HSE run on tetragonal PdHf2 [I4/mmm], after r2SCAN structural relaxation finished: ρ₀λ product along a (constant mean free path approximation) = 11.7 ×10⁻¹⁶ Ω m², product of bulk resistivity and electron mean free path for current along c, with constant mean free path = 12.7 ×10⁻¹⁶ Ω m², ρ×λ figure of merit (constant mean free path, from the isotropic average of the conductivity tensor) = 12.0 ×10⁻¹⁶ Ω m²
r2SCAN+SOC run on orthorhombic Sn4Pt [Ccce], r²SCAN meta-GGA geometry, axes labelled b, a, c from longest to shortest finished: ρ₀λ product along a (constant mean free path approximation) = 31.0 ×10⁻¹⁶ Ω m², ρ₀λ product along b (constant mean free path approximation) = 27.8 ×10⁻¹⁶ Ω m², product of bulk resistivity and electron mean free path for current along c, with constant mean free path = 26.6 ×10⁻¹⁶ Ω m², ρ×λ figure of merit (constant mean free path, from the isotropic average of the conductivity tensor) = 28.4 ×10⁻¹⁶ Ω m²
GGA-PBEsol run on MnP-type PtGe [Pnma], r2SCAN structure, axes b < a < c finished: ρ₀λ product along a (constant mean free path approximation) = 19.5 ×10⁻¹⁶ Ω m², ρ₀λ product along b (constant mean free path approximation) = 15.9 ×10⁻¹⁶ Ω m², product of bulk resistivity and electron mean free path for current along c, with constant mean free path = 20.4 ×10⁻¹⁶ Ω m², ρ×λ figure of merit (constant mean free path, from the isotropic average of the conductivity tensor) = 18.4 ×10⁻¹⁶ Ω m²
r2SCAN+SOC run on tetragonal Pd2LuSi2 [I4/mmm] (remark: not checked against measurements) finished: ρ₀λ product along a (constant mean free path approximation) = 14.6 ×10⁻¹⁶ Ω m², product of bulk resistivity and electron mean free path for current along c, with constant mean free path = 7.55 ×10⁻¹⁶ Ω m², (ρ₀λ)_avg, average over transport directions, constant mean free path = 11.1 ×10⁻¹⁶ Ω m²
r2SCAN+SOC run on delta-Ni3Sb, r2SCAN-relaxed structure, a < c < b finished: ρ₀λ product along a (constant mean free path approximation) = 6.85 ×10⁻¹⁶ Ω m², ρ₀λ product along b (constant mean free path approximation) = 11.8 ×10⁻¹⁶ Ω m², product of bulk resistivity and electron mean free path for current along c, with constant mean free path = 8.82 ×10⁻¹⁶ Ω m², ρ×λ figure of merit (constant mean free path, from the isotropic average of the conductivity tensor) = 8.72 ×10⁻¹⁶ Ω m²
LAK run on monoclinic Zn13Rh [C2/m], r2SCAN-relaxed structure, c < b < a finished: ρ×λ figure of merit (constant mean free path, from the isotropic average of the conductivity tensor) = 16.2 ×10⁻¹⁶ Ω m²
GGA-PBEsol run on LiIn [Fd-3m], r2SCAN structure (remark: the lattice has imaginary phonons at 295 K in one or more functionals) finished: ρ₀λ product (constant mean free path approximation) = 32.5 ×10⁻¹⁶ Ω m²
HSE run on cubic InMgLi2 [Fm-3m], after r2SCAN structural relaxation finished: ρ₀λ product (constant mean free path approximation) = 11.6 ×10⁻¹⁶ Ω m²
r2SCAN+SOC run on hexagonal TlPdLa [P-62m], after r2SCAN structural relaxation finished: ρ₀λ product along a (constant mean free path approximation) = 30.5 ×10⁻¹⁶ Ω m², product of bulk resistivity and electron mean free path for current along c, with constant mean free path = 13.5 ×10⁻¹⁶ Ω m², ρ×λ figure of merit (constant mean free path, from the isotropic average of the conductivity tensor) = 21.4 ×10⁻¹⁶ Ω m²
LAK run on tetragonal Zn2SrGe2 [I4/mmm], after r2SCAN structural relaxation finished: ρ₀λ product along a (constant mean free path approximation) = 29.0 ×10⁻¹⁶ Ω m², product of bulk resistivity and electron mean free path for current along c, with constant mean free path = 42.6 ×10⁻¹⁶ Ω m², ρ×λ figure of merit (constant mean free path, from the isotropic average of the conductivity tensor) = 32.4 ×10⁻¹⁶ Ω m²
GGA-PBEsol run on hexagonal CuScSi [P-62m], after r2SCAN structural relaxation finished: ρ₀λ product along a (constant mean free path approximation) = 56.1 ×10⁻¹⁶ Ω m², product of bulk resistivity and electron mean free path for current along c, with constant mean free path = 26.9 ×10⁻¹⁶ Ω m², ρ×λ figure of merit (constant mean free path, from the isotropic average of the conductivity tensor) = 41.2 ×10⁻¹⁶ Ω m²
GGA-PBEsol run on filled skutterudite SnCo4Sb12, after r2SCAN structural relaxation finished: ρ₀λ product (constant mean free path approximation) = 27.1 ×10⁻¹⁶ Ω m²
HSE run on tetragonal Pb2Mg2Ba [P4/nmm], after r2SCAN structural relaxation finished: ρ₀λ product along a (constant mean free path approximation) = 21.4 ×10⁻¹⁶ Ω m², product of bulk resistivity and electron mean free path for current along c, with constant mean free path = 544 ×10⁻¹⁶ Ω m², ρ×λ figure of merit (constant mean free path, from the isotropic average of the conductivity tensor) = 31.5 ×10⁻¹⁶ Ω m²
HSE run on monoclinic Zr7P4 [C2/m], r2SCAN-relaxed structure, b < c < a finished: ρ×λ figure of merit (constant mean free path, from the isotropic average of the conductivity tensor) = 31.2 ×10⁻¹⁶ Ω m²
LAK run on VIr3 [Pm-3m] (remark: not checked against measurements) finished: ρ₀λ product (constant mean free path approximation) = 11.1 ×10⁻¹⁶ Ω m²
HSE run on YRuSi [Pnma], r2SCAN structure, axes b < a < c finished: ρ₀λ product along a (constant mean free path approximation) = 32.3 ×10⁻¹⁶ Ω m², ρ₀λ product along b (constant mean free path approximation) = 13.1 ×10⁻¹⁶ Ω m², product of bulk resistivity and electron mean free path for current along c, with constant mean free path = 18.2 ×10⁻¹⁶ Ω m², ρ×λ figure of merit (constant mean free path, from the isotropic average of the conductivity tensor) = 18.5 ×10⁻¹⁶ Ω m²
RPBE run on hexagonal WAl5 [P6322] (remark: not checked against measurements) finished: ρ₀λ product along a (constant mean free path approximation) = 23.2 ×10⁻¹⁶ Ω m², product of bulk resistivity and electron mean free path for current along c, with constant mean free path = 31.4 ×10⁻¹⁶ Ω m², (ρ₀λ)_avg, average over transport directions, constant mean free path = 25.4 ×10⁻¹⁶ Ω m²
r²SCAN run on cubic Pd3CaO4 [Pm-3n], after r2SCAN structural relaxation (remark: it has a gap, or nearly one, in some functional, so may be no metal) finished: ρ₀λ product (constant mean free path approximation) = 109 ×10⁻¹⁶ Ω m²
HSE run on PtIn2 [Fm-3m] (remark: not checked against measurements) finished: ρ₀λ product (constant mean free path approximation) = 9.42 ×10⁻¹⁶ Ω m²
HSE run on α-Al2BaGe2, at the r2SCAN equilibrium geometry, lattice constants ordered b < a < c (remark: its Fermi surface is small, so slight doping could change this greatly) finished: ρ₀λ product along a (constant mean free path approximation) = 501 ×10⁻¹⁶ Ω m², ρ₀λ product along b (constant mean free path approximation) = 226 ×10⁻¹⁶ Ω m², product of bulk resistivity and electron mean free path for current along c, with constant mean free path = 1000 ×10⁻¹⁶ Ω m², ρ×λ figure of merit (constant mean free path, from the isotropic average of the conductivity tensor) = 404 ×10⁻¹⁶ Ω m²
r²SCAN run on Ni5Al3 [Cmmm], with the a axis shorter than b (remark: not checked against measurements) finished: ρ₀λ product along a (constant mean free path approximation) = 10.7 ×10⁻¹⁶ Ω m², ρ₀λ product along b (constant mean free path approximation) = 18.4 ×10⁻¹⁶ Ω m², product of bulk resistivity and electron mean free path for current along c, with constant mean free path = 11.0 ×10⁻¹⁶ Ω m², (ρ₀λ)_avg, average over transport directions, constant mean free path = 12.6 ×10⁻¹⁶ Ω m²
r²SCAN run on 211 MAX phase AlV2C, after r2SCAN structural relaxation finished: ρ₀λ product along a (constant mean free path approximation) = 8.83 ×10⁻¹⁶ Ω m², product of bulk resistivity and electron mean free path for current along c, with constant mean free path = 31.2 ×10⁻¹⁶ Ω m², ρ×λ figure of merit (constant mean free path, from the isotropic average of the conductivity tensor) = 11.6 ×10⁻¹⁶ Ω m²
r²SCAN run on B19 AuCd [Pmma], r2SCAN structure, axes b < a < c finished: ρ₀λ product along a (constant mean free path approximation) = 8.88 ×10⁻¹⁶ Ω m², ρ₀λ product along b (constant mean free path approximation) = 9.45 ×10⁻¹⁶ Ω m², product of bulk resistivity and electron mean free path for current along c, with constant mean free path = 9.62 ×10⁻¹⁶ Ω m², ρ×λ figure of merit (constant mean free path, from the isotropic average of the conductivity tensor) = 9.30 ×10⁻¹⁶ Ω m²
LAK run on cubic AuLi3 [Fm-3m], after r2SCAN structural relaxation (remark: the lattice has imaginary phonons at 295 K in one or more functionals) finished: ρ₀λ product (constant mean free path approximation) = 12.4 ×10⁻¹⁶ Ω m²